{"formula": "(100)-oriented tetragonal Rh2CaGe2 surface", "sg": "#139", "case": "8.2 Å thin film", "xc": "HSE06", "calculated energy band gap [eV]": 0.00}
{"formula": "monoclinic ordered Sc3As2Se0.5S0.5", "sg": "#5", "xc": "r²SCAN", "volume per atom [Å³/atom]": 20.1}